Calculated properties

[rev-vdW-DF2] (101) surface of α-cristobalite SiO₂ with 4.9 Q³ silanols/nm², band of the O-H stretch of weakly hydrogen-bonded OH bonded to Ga and Si (one mode per cell) at the reacting site after the step O-SiMe3* + GaMe3 → O-GaMe2* + SiMe4 (earlier: SiMe3(NMe2) binds at O-H and loses NMe2 as HNMe2), cell area 1.6 nm² (remark: such values missed their lab check in r2SCAN+rVV10; the product may have lower forms): harmonic vibrational wavenumber ν̃ = 3436 cm⁻¹